Calculated properties

Within RPBE//rev-vdW-DF2, the reaction TiCpCl3* → TiCpCl2* + Cl* on Al-terminated γ-TiAl(110) precovered with 6.6 H per nm² (1.37 nm² surface supercell) (remark: counts from the reactant's rearranged layer; the top may be too high, as its layer is in a higher form than the reactant's; it binds differently on the clean surface; the clean surface's value is doubtful) is found to have a ΔΔE_TS (covered − clean, each vs. gas phase) of -0.67 eV.
Within HSE06, a V_O–S pair near the amorphous Al2O3/β-Ga2O3(-201) heterointerface (1.1 Å into the a-Al2O3 from interface 1) (remark: one site in one model; the passivant doesn't stay bonded at the defect) is found to have an integrated spin density in charge state +4 of 0.00 μB, a nearest-neighbour distance of the S atom (S–O), q = +4 of 1.586 Å and an IAO partial charge on S (charge state +4) of 0.89 e.
wurtzite ZnO with Cd on 8.33% of the cation sites ((0001) film at -1% biaxial strain, one quasi-random Zn44Cd4O48 cell) was studied in r2SCAN (remark: not checked against measurements), where its static dielectric constant perpendicular to c at fixed strain equals 8.96 and its κ_33 (static, fixed strain) equals 9.77.
The reaction Al(dmae)3* → Al vacancy + Al(dmae)3(g) (dmae = 2-dimethylaminoethoxide) at a top Al atom (originally bonded to 6 F) on α-AlF3(01-12) at its sixfold site (1.92 nm² cell) was studied in rev-vdW-DF2//r²SCAN+rVV10 (remark: not checked against measurements; a state may be metastable), where its desorption energy of the etching product equals 5.34 eV.
Co_2 cluster on the clean α-MoO3(010) surface (non-reacted adsorption configuration) was studied in r²SCAN+rVV10 (remark: this method missed its lab check; may include a change of the surface itself; an atom lies within the surface; the flat form isn't level), where its relative energy of the upright or heaped isomer with respect to the flat-lying isomer equals -0.06 eV.
Within BEEF-vdW on rev-vdW-DF2 geometries, an ordered monolayer of the carboxylic acid C3H6O2 (R-COOH → RCOO* + ½ H2, R = ethyl) on clean Al(111) single-crystal surface (remark: this kind of calculation missed its lab check) is found to have a most favourable monolayer density in terms of energy per molecule (of 3.63, 4.15 and 4.84) of 4.15 molecules/nm².
Hf(MeCp) adsorbed on Si-terminated HfSi(210) (axes b < c < a) was studied in RPBE//rev-vdW-DF2 (remark: the same calculation in rev-vdW-DF2 missed its lab check), where its formation energy referenced to solid Hf and gas-phase CH4 and H2 equals 6.41 eV.
Within r2SCAN, an ordered alloy formed by replacing 1 out of every 8 P atoms with N in indium monophosphide [F-43m] (charge-neutral In8P7N cell with F-43m symmetry, sheared on the (111) plane in the [11-2] direction, remaining stresses relaxed to zero) is found to have a volume strain ε_V under 21% applied shear strain of -1.7 %, a volume strain ε_V under 24.5% applied shear strain of -2.4 %, a volume strain ε_V under 28% applied shear strain of -3.1 %, a volume strain ε_V under 31.5% applied shear strain of -4.0 %, a volume strain ε_V under 33.2% applied shear strain of -4.6 % and a volume strain ε_V under 35% applied shear strain of -5.5 %.
A carbon dopant on an aluminum site (CAl) in aluminium nitride (N↑ − N↓ equivalent to 1 μB at q = +2 and 0 μB at q = +1) was studied in HSE06 (remark: such energies were too low in their lab check), where its vertical optical emission energy, conduction band to defect, charge +2 before capture equals 3.85 eV and its vertical optical transition energy for hole ionization at q = +2 equals 1.74 eV.
Within TASK on r²SCAN geometries, Cd-doped InSb (F-43m, 9.0×10²⁰ cm⁻³, 6.25% of In sites substituted) (periodic doping, neutral charge state, lattice vectors held at pristine r2SCAN+rVV10 values, SOC off) (remark: not checked against measurements) is found to have a number of free holes per dopant atom of 1.
Within ωB97M-V/SMD//B3LYP-D4 with no outer waters, the aqueous conversion of [SiO(C7H4O3)(OH)2]²⁻ (tetrahedral, singlet, ligand bound by 1 phenolic O) to [Si(C7H4O3)(OH)4]²⁻ (trigonal bipyramidal, singlet, ligand bound by 1 phenolic O) (balanced by liquid water; ligand, in any protonation state: salicylate) (remark: not checked against measurements) is found to have a Gibbs energy change under standard-state conditions at 25 °C of 9.7 kJ/mol.
missing N atom near the interface of a Si3N4 film on GaN(1-100) (0.5 Å from interface 2 on the GaN side, at a site with 3 Ga and 1 Si nearest neighbours) was studied in TASK (remark: one site in one model; a metastable level in HSE06; includes a wider rearrangement of the stack; involves a charge at which the stack's own anions bond to each other; not converged with the cell's size; the same calculation in HSE06 missed its lab check), where its (+3/+2) charge transition level above the VBM of GaN equals 1.27 eV.
Within r2SCAN, an O atom (of a hydroxyl; neighbours Ga at 1.92 Å (which has 5 O), In at 2.08 Å (5 O); H at 0.980 Å; 0.98 Å from the defect) at interstitial H (charge +1; as a hydroxyl; nearest metals Zn at 2.3 Å, Ga at 2.5 Å, In at 2.6 Å, In at 3.4 Å and In at 3.4 Å) in amorphous In-Ga-Zn-O (In:Ga:Zn = 4:1:1) (remark: such values missed their lab check; a learned potential made the glass; includes a lasting rearrangement of the glass; the sign means little, as η is near 1) is found to have a nuclear quadrupole coupling constant C_Q of ¹⁷O of -5.98 MHz and an EFG asymmetry parameter η of 0.85.
A defect pair of a scandium dopant on a gallium site and a lithium dopant on a gallium site (ScGa–LiGa) in gallium mononitride (N↑ − N↓ equivalent to 2 μB at q = 0 and 1 μB at q = -1) was studied in HISS + one-dimensional multiphonon theory with HSE06 coupling (remark: the spin is unsure; from an extrapolated curve; near or past the s-wave limit, so it only shows fast capture; such values missed their lab check badly, and real capture can be far faster), where its hole capture cross-section σ_p at 300 K via direct multiphonon emission, defect charge q = -1 before capture equals 2.3e-13 cm².
An In atom (bonded to 6 O; 2.92 Å from the defect) at interstitial H (charge +1; as a hydroxyl; nearest metals In at 2.7 Å, In at 2.7 Å, In at 2.8 Å, In at 2.9 Å and In at 3.0 Å) in amorphous In-Ga oxide (In:Ga = 3:1) was studied in LAK on r²SCAN geometries (remark: such values missed their lab check, which had only other elements; a learned potential made the glass; includes a lasting rearrangement of the glass), where its ¹¹⁵In nuclear quadrupole coupling constant (C_Q) equals 243 MHz.
an isolated slab with 6 metal-atom layers built from bulk Fm-3m ZrO2 in the (100) orientation (adsorbate density 2 H2O/26 Å² on each face) was studied in r²SCAN+rVV10 (remark: not checked against measurements; the film left that phase as it relaxed, and what it became depends on the search; sensitive to the arrangement of H), where its distance between cation planes 1 and 2, counting from the side with the higher vacuum potential equals 2.550 Å, its distance between cation planes 2 and 3, counting from the side with the higher vacuum potential equals 2.547 Å, its distance between cation planes 3 and 4, counting from the side with the higher vacuum potential equals 2.556 Å, its distance between cation planes 4 and 5, counting from the side with the higher vacuum potential equals 2.547 Å and its distance between cation planes 5 and 6, counting from the side with the higher vacuum potential equals 2.550 Å.
A molybdenum interstitial defect (Mo_i) in sapphire (aluminum(III) oxide) (N↑ − N↓ equivalent to 2 μB at q = +4 and 3 μB at q = +3) was studied in DD-r²SCAN (remark: the same atoms are lower as another defect; an unsure charge correction), where its (4+/3+) level relative to the valence band maximum equals 2.26 eV and its (4+/3+) level's depth below the conduction band minimum equals 7.89 eV.
Within HISS, an arsenic vacancy defect (VAs) in aluminium arsenide (N↑ − N↓ equivalent to 1 μB at q = +2 and 0 μB at q = +1) (remark: one charge is never the lowest (negative U)) is found to have a mass-weighted structural difference ΔQ = (Σ m_i ΔR_i²)^½ between charge states +2 and +1 of 4.21 amu^½ Å and a maximum atomic displacement between charge states +2 and +1 of 0.35 Å.
the sulfur vacancy with an added fluorine atom near the interface of amorphous HfO2 deposited on monolayer WS2 (at a depth of 1.5 Å in single-layer WS2 from interface 1) was studied in r²SCAN+rVV10 (remark: one site in one model; shallow levels aren't counted; includes a wider rearrangement of the stack; its depth differs with its charge), where its energetically favored charge state with E_F at the top of the valence band of monolayer WS2 equals 1 e and its thermodynamically stable charge state q at E_F = E_c of monolayer WS2 equals -2 e.
CHCNH adsorbed on the Al/Cu-terminated (101) surface of θ-CuAl2 was studied in rev-vdW-DF2, where its C–N bond length in the adsorbate equals 1.41 Å and its N–H bond length in the adsorbate equals 1.03 Å.
Within B3LYP-D4/C-PCM, the first transition state in the aqueous acid hydrolysis of the Si-O bond of Si(OSiH3)(OH)2-OSiH3 (a cluster model of SiO2) with H3O⁺ (6 further explicit waters, etchant at 1 mol/L, associative path; at this point: Si-O forms) is found to have an internuclear distance of the scissile Si–O bond to the leaving group of 1.676 Å, an imaginary frequency magnitude of 125 cm-1, a bond-forming Si–O distance of 2.310 Å and a ∠(forming bond, bond to LG) of 179 °.
Within r2SCAN, N-substituted o-Hf0.5Zr0.5O2 (Pca2₁, polar) with N on 3.12% of anion sites and compensating vacancies on 1.56% of O sites ((001) film, -2% biaxial strain, Hf16Zr16O61N2 SQS cell, single domain, axis 1 = long axis, axis 3 ∥ P (fluorite reference)) (remark: not checked against measurements; functionals disagree widely) is found to have a d33,f (clamped film, out-of-plane) of -0.89 pm/V.
Within BEEF-vdW on rev-vdW-DF2 geometries, an ordered monolayer of the carboxylic acid C8H8O2 (R-COOH → RCOO* + H*, R = benzyl, H* on a surface anion) on bare m-HfO2(001) surface (Γ = 2.53 molecules nm⁻², 2/cell) (remark: not checked against measurements; the surface may rebuild to a lower form; includes a rearrangement of the surface) is found to have a grafting energy per molecule from the vapour onto the ungrafted surface (favourable when negative) of -2.38 eV.
The reaction Hf-O + NH3 → Hf-NH2 + H-O of one molecule with one Hf-O bond in glassy La2Hf2O7 (single typical site, bond length 2.02 Å, target Hf coordination: 6 O, leaving O coordination: 2 Hf and 1 La, angles to the bond at O: 104°, 138°) was studied in r²SCAN+rVV10 (remark: a learned potential made the glass; other bonds change too; the attacked bond doesn't fully break), where its zero-point energy (ZPE) contribution to the transition state energy, referenced to the isolated molecule and the empty glass equals 0.00 eV and its zero-point energy correction to the reaction energy (relative to the free gas and the empty glass) equals 0.11 eV.